First-principles data

DFT-r2SCAN gives orthorhombic AlV7 in Cmmm a V/N of 13.5 Å³ per atom.

DFT-HSE06 gives tetragonal SnGe3C6 in I-4m2 a V/N of 11.3 Å³ per atom.

rev-vdW-DF2 gives trigonal MgH2CdO2Cl2 in P3m1 a V/N of 14.0 Å³ per atom.

r2SCAN+SOC gives tetragonal Zn2AuTi in P4/mmm a V/N of 15.5 Å³ per atom.